Computed values

When La,Ta co-doped antipolar orthorhombic Pbca Hf₀.₅Zr₀.₅O₂ with 6.25% La and 6.25% Ta on the cation sites (0% biaxial strain relative to the polar phase's (001) plane, lowest-energy orientation for this phase, one Hf₁₄Zr₁₄La₂Ta₂O₆₄ SQS cell) is calculated with r²SCAN (remark: not checked against measurements), the shortest edge of the pseudocubic cell is 5.063 Å, the middle edge of the pseudocubic cell is 5.089 Å and the longest edge of the pseudocubic cell is 5.291 Å.
We ran HSE06 on the N-Ga pair (N_O–Ga_Si) in α-quartz silicon(IV) oxide (P3₂21, #154) (charge-state-specific ground-state geometry) (remark: the supercell may bias an open shell's anisotropy; not checked against measurements) and found that its change in formation energy at a hydrostatic volume change of -1.5% (charge 0) is 46 meV, its change in formation energy at a hydrostatic volume change of +1.5% (charge 0) is -44 meV, its change in formation energy at -2% biaxial strain in the (001) plane (charge 0) is 128 meV, its change in formation energy at +2% biaxial strain in the (001) plane (charge 0) is -126 meV, its change in formation energy at -1% strain under uniaxial stress along [100] in the most favourable orientation (charge 0) is -1 meV and its change in formation energy at +1% strain under uniaxial stress along [100] in the most favourable orientation (charge 0) is -58 meV.
When a substrate-free Hf₀.₅Zr₀.₅O₂ film 6 cation layers thick, cut parallel to the (001) plane of the monoclinic P21/c crystal (Hf/Zr alternating planes, 2×1 cell, bare surfaces, 1 Mg_Hf and 1 V_O per 53 Å² cell, dopants in the central layers) is calculated with r2SCAN+rVV10 (remark: not checked against measurements), the mean effective coordination number of Mg is 4.9, the mean bond length of Mg is 2.042 Å, the mean Bader charge of Mg is 1.69 e, the shortest distance from Mg to O vacancy is 2.27 Å and the mean change in the bond vectors far from the dopants is 0.14 Å.
We ran ωB97M-V//ωB97X-D3(BJ) on gaseous RuCl3I (remark: a ground state's spin is unsure) and found that its energy of the triplet relative to the singlet is 22.6 kJ/mol and its energy of the quintet relative to the singlet is 29.8 kJ/mol.
We ran transition-state theory on rev-vdW-DF2//r2SCAN+rVV10 on the reaction O-AlMeCl* + O3 → O-AlCl(CH2-OOOH)* (oxidant's insertion; following O-H* + AlMe2Cl → O-AlMeCl* + CH4; the grafted Al is bonded to one O and two OH of the surface) on hydroxylated α-Al₂O₃(0001) with 15.3 bridging OH/nm² (surface supercell of 1.37 nm²) (remark: not checked against measurements; a barrierless path may exist; one determinant describes ozone poorly) and found that its log10 of the rate constant of crossing the barrier in s⁻¹ (from the adsorbed state, 300 °C) is 8.8 and its log10 of the rate constant of crossing the barrier in s⁻¹ (from the adsorbed state, 400 °C) is 9.4.
When interstitial O near the interface of amorphous Al2O3 on amorphous In3GaZn2O8 (1.4 Å into the amorphous Al2O3 from interface 2, bonded to 1 Al + 2 O at charge +2, bonded to 3 Al + 1 In at charge -2) is calculated with TASK (remark: one site in one model; one charge is only metastable; the glass itself may hold the carrier; the same calculation in HSE06 missed its lab check), the transition level above valence band of amorphous In3GaZn2O8 (+1/0) is -0.93 eV.
When the reaction CH3CH2I* → C2H5* + I* on Rh(111) precovered with 5.0 I per nm² (1.01 nm² cell) is calculated with harmonic transition-state theory on RPBE//rev-vdW-DF2, the log10 of the backward rate constant in s⁻¹ (300 °C, per site at unit coverages) is 6.5.
We ran harmonic transition-state theory on RPBE//rev-vdW-DF2 on the reaction Ir(C2H4)2(Cp)* → Ir(C2H4)2* + (Cp)* on Ir(111) precovered with 1.9 (Cp) per nm² (A = 1.61 nm²) (remark: the layer has a lower arrangement that the search missed; the path may rise further; any barrier to entering the layer is left out; only an estimate, as no saddle converged; may be too fast, as any rise to the separated fragments isn't counted) and found that its log10 of the reaction probability per collision from the gas (300 °C, if the layer doesn't block it) is -23.2.
When heavily doped AlP (F-43m) with 1.56% substitution of P by Se ([Se] = 3.8×10²⁰ cm⁻³) (regularly spaced neutral dopants, constrained to the pristine r2SCAN cell, no SO coupling) is calculated with HSE06 on r2SCAN geometries (remark: not checked against measurements), the Fermi level above the conduction band edge (undoped host with as many electrons in rigid bands) is 0.241 eV and the density of states at the Fermi level (undoped host with as many electrons in rigid bands) is 2.6e+21 per eV per cm³.
When cobalt metal(3-1-20) surface (P6₃/mmc, #194) (unreconstructed stepped surface, (10-10) terraces with closely spaced top two planes, PBEsol minimum-energy edge termination with 7-fold coordinated Co as its least coordinated atom) is calculated with RPBE on rescaled PBEsol geometries (remark: not checked against measurements), the work function is 4.28 eV. Experiment gives Co (hcp, P63/mmc) a work function of 5 eV.
When the reaction Ta(NH3)Cp2* → TaCp2* + NH3* on N-terminated ε-TaN(10-11) is calculated with rev-vdW-DF2, the Ta-N distance in the transition state (breaking bond) is 3.40 Å, the magnitude of the transition state's imaginary frequency (rigid slab) is 85 cm-1, the net Bader charge on the adsorbate in the transition state is -0.78 e and the zero-point correction to the forward barrier is -0.01 eV.
When the vacancy-Si pair (v_Y–Si_Y) in bixbyite yttrium sesquioxide (net charge -1, electron spin 1/2, host Y sites with 6 bonds to O averaging 2.28 Å and 6 averaging 2.28 Å, symmetry close to C1) is calculated with r2SCAN on HSE06 geometries (remark: this charge is never the stable one), the net spin on all the O atoms is 1.03 electrons, the net spin on all the Si atoms is 0.00 electrons and the net spin on all the Y atoms is -0.02 electrons.
When the H-As pair (Hᵢ–As_Si) in 4H-carborundum (Si k-site, spin moment 0 μB at q = +2, 1 μB at q = +1, not the ground-state structure at q = +2 but a metastable one) is calculated with DD-r2SCAN (remark: one charge is never the lowest (negative U); the pair isn't bound at some charges), the transition level above valence band (+2/+1) is 1.80 eV and the transition level below conduction band (+2/+1) is 1.70 eV.
We ran r²SCAN on a Zn atom (bonded to 5 O; to 4 O without the defect; 3.03 Å from the defect) at an O vacancy with one H 3.5 Å away (charge -1; as H on metal; the missing O was bonded to 2 In and 1 Zn; the metals nearest to the vacant site are In at 1.6 Å, Zn at 1.7 Å, Zn at 1.8 Å, In at 3.6 Å and Zn at 4.0 Å) in a-InGaZnO (In:Ga:Zn = 2:1:2) (remark: such values missed their lab check; a learned potential made the glass; metals trap two of the electrons, and in HSE06 such forms are almost never as stable as charge +1) and found that its quadrupole coupling C_Q of ⁶⁷Zn is 13.1 MHz and its field-gradient asymmetry η is 0.16.
When the reaction Al(hfac)Cl* → Al(hfac)* + Cl* on Al/Cu-terminated θ-CuAl2(101) (hfac: hexafluoroacetylacetonate) is calculated with r2SCAN+rVV10//rev-vdW-DF2 (remark: the same calculation in rev-vdW-DF2 missed its lab check), the activation barrier from the adsorbed reactant is 0.52 eV.
When B on Ga's site next to In on Ga's site in wurtzite GaN (P63mc) (charge 0, atom: B with 4 N at 1.62 to 1.69 Å, part of the defect) is calculated with r2SCAN ΔSCF (remark: such values missed their lab check, which had only other elements), the core-level B 1s binding-energy shift (relative to B on Ga's site at charge 0) is -0.05 eV, the initial-state part of the B 1s shift (relative to B on Ga's site at charge 0) is -0.07 eV and the final-state (screening) part of the B 1s shift (relative to B on Ga's site at charge 0) is 0.02 eV.
We ran r²SCAN on an O vacancy holding one H in amorphous In-Hf oxide (In:Hf = 5:1) (charge -1, with H bonded to In at 1.84 Å, In at 2.09 Å, In at 2.18 Å, and 2.42 Å from the nearest O) (remark: a learned potential made the glass; this method's wavenumbers just missed their lab check) and found that its highest harmonic wavenumber of H is 1509 cm-1 and its Bader charge of H is -0.52 e.
We ran LAK on r2SCAN geometries on α-Ga2O3 (R-3c) with Nb on 3.12% of the Ga sites (1.3×10²¹ cm⁻³) (periodic array of neutral dopants, at the undoped r2SCAN lattice, no spin-orbit coupling) (remark: not checked against measurements) and found that its dopant scattering potential for electrons (rms matrix element times cell volume, between states 0.70 Å⁻¹ apart and 1.31 eV from the band edge) is 39 eV Å³.
We ran ωB97M-V with measured sublimation enthalpies and rev-vdW-DF2's formation energy of the solid on the reaction Cu(hfac)2(g) + 3 Al(C2H5)3(g) → CuAl(s) + 2 Al(C2H5)2(hfac)(g) + 5 C2H4(g) + 5/2 H2(g) (hfac: hexafluoroacetylacetonate) (remark: this method missed its lab check) and found that its reaction enthalpy at 298 K is -1.17 eV.
We ran transition-state theory on r2SCAN+rVV10 on one H2O molecule in amorphous GeO2 (remark: not checked against measurements; a learned potential made the glass; uncertain by an order of magnitude or more; a real film may be far more permeable; in some cells what the saddle joins is unconfirmed, or one of the path's saddles is unconfirmed, so the barrier may be too low, or a lower path may be missing, or the gas only turns or shifts at the saddle) and found that its log10 of the permeability in mol/(m s Pa) (dilute gas, 200 °C, median over 5 cells) is -14.1 and its log10 of the permeability in mol/(m s Pa) (dilute gas, 400 °C, median over 5 cells) is -14.4.
We ran ωB97M-V/SMD//B3LYP-D4 on Si–Ge bond oxidation in Si(OH)₃-Ge(GeH₃)₃ (SiGe cluster model) by aqueous H₂O₂ (reactants plus 3 explicit H2O, etchant conc. 1 M, multistep oxidative route) (remark: this method missed its lab check; ωB97M-V's barriers for Ge and SiGe are far above those from measured etch rates) and found that its Gibbs energy barrier at 25 °C (largest rise from the reactants or any minimum reached first) is 87.5 kJ/mol, its log10 of the Eyring rate per bond in s⁻¹ (25 °C, 1 mol/L of etchant) is -2.5 and its log10 of the second-order Eyring rate constant per bond in L mol⁻¹ s⁻¹ (25 °C, dilute limit) is -2.5.
We ran r²SCAN on Bi incorporated on the In sublattice (Bi_In) in ZB indium monophosphide (charge 0, atom: P with 3 In at 2.54 to 2.55 Å and 1 Bi at 2.75 Å, 2.7 Å from the defect) and found that its Bader charge of P (ground state) is -0.84 e and its change in the Bader charge of P (from the perfect crystal) is -0.02 e.
We ran r²SCAN on an Ag interstitial defect (Agᵢ) in lead zirconate titanate 50/50 (R3m, #160) (remark: the spin is unsure; a lower state may be missing) and found that its unpaired electrons (charge +3) is 0.0, its unpaired electrons (charge +2) is 1, its unpaired electrons (charge +1) is 0.0 and its unpaired electrons (charge -1) is 0.0.
We ran r2SCAN ΔSCF on r2SCAN+rVV10 geometries on an O atom (in C4H13HfN2O; bonded to H and Hf, and to Zr of the surface) of the adsorbed product of the step O-Hf(NMe2)3* + H2O → O-Hf(NMe2)2(OH)* + HNMe2 (earlier: Hf(NMe2)4 binds at O-H and loses NMe2 as HNMe2) on hydroxylated monoclinic ZrO2(-111), with 4.5 bridging OH per nm² (coverage 0.75 per nm²) (remark: not checked against measurements; the product may have lower forms) and found that its core-level O 1s binding-energy shift (relative to O bonded to 2 H in gaseous H2O) is -3.05 eV, its initial-state part of the O 1s shift (relative to O bonded to 2 H in gaseous H2O) is 0.22 eV and its final-state (screening) part of the O 1s shift (relative to O bonded to 2 H in gaseous H2O) is -3.27 eV.